First-principles data

[r²SCAN+rVV10] PdPt2S6 (P3m1): total magnetic moment per atom = 0.00 Bohr magnetons per atom
[r²SCAN+rVV10] CsSnBrCl₂ (P2₁/c): total magnetic moment per atom = 0.00 Bohr magnetons per atom
[r2SCAN meta-GGA] Zr₃TlN (Pm3̄m): total magnetic moment per atom = 0.00 Bohr magnetons per atom
[r2SCAN meta-GGA] AcBiTe (P4/nmm): total magnetic moment per atom = 0.00 Bohr magnetons per atom
[r2SCAN meta-GGA] Mg₃Al₂O₆ (C2/m): total magnetic moment per atom = 0.00 Bohr magnetons per atom
[r²SCAN+rVV10] BaV2O6 (C2/m): total magnetic moment per atom = 0.00 Bohr magnetons per atom
[HSE06+D3] lautite (CuAsS): total magnetic moment per atom = 0.00 Bohr magnetons per atom
[r2SCAN meta-GGA] Zr5Sb3Se (P63/mcm): total magnetic moment per atom = 0.00 Bohr magnetons per atom
[r2SCAN meta-GGA] Nd₆Ti₈O₂₅ (P1̄) (remark: 4f moments left out): total magnetic moment per atom = 0.00 Bohr magnetons per atom
[r²SCAN+rVV10] KCaP (P63/mmc): total magnetic moment per atom = 0.00 Bohr magnetons per atom
[r2SCAN meta-GGA] NdOsRhB₂ (Fdd2) (remark: 4f moments left out): total magnetic moment per atom = 0.00 Bohr magnetons per atom
[r²SCAN+U] MnBr₂ (P3̄m1): total magnetic moment per atom = 0.00 Bohr magnetons per atom
[r2SCAN meta-GGA] SrYS₂ (Fd3̄m): total magnetic moment per atom = 0.00 Bohr magnetons per atom
[r²SCAN+rVV10] SrSnN2 (I-42d): total magnetic moment per atom = 0.00 Bohr magnetons per atom
[r²SCAN+rVV10] Bi₂O₂BrCl₃ (Cm): total magnetic moment per atom = 0.00 Bohr magnetons per atom
[r2SCAN meta-GGA] LiSnAs (Pca2₁): total magnetic moment per atom = 0.00 Bohr magnetons per atom
[r²SCAN+rVV10] WTe (P6₃/m): total magnetic moment per atom = 0.00 Bohr magnetons per atom
[rev-vdW-DF2] NaZnP (P6₃/mmc): total magnetic moment per atom = 0.00 Bohr magnetons per atom
[GGA-PBE] SrPt3AlSi (P-6m2): total magnetic moment per atom = 0.00 Bohr magnetons per atom
[r2SCAN meta-GGA] PbBiO₂Cl (Cmcm): total magnetic moment per atom = 0.00 Bohr magnetons per atom
[GGA-PBEsol] RbNi2Si2 (I4/mmm): total magnetic moment per atom = 0.00 Bohr magnetons per atom
[r²SCAN+rVV10] SrCaPt (F4̄3m): total magnetic moment per atom = 0.00 Bohr magnetons per atom
[r2SCAN meta-GGA] CoNi2Ga2Ge (Cmmm): total magnetic moment per atom = 0.00 Bohr magnetons per atom
[r²SCAN+rVV10] RbCl5 (Fmm2): total magnetic moment per atom = 0.00 Bohr magnetons per atom